{"formula": "B6As(10-11) [R-3m]/RbI(100) [Fm-3m] heterostructure", "xc": "r²SCAN+rVV10 with HSE06 band edges", "E_v(film) - E_v(substrate) [eV]": 0.59, "E_c(film) - E_c(substrate) [eV]": -0.62}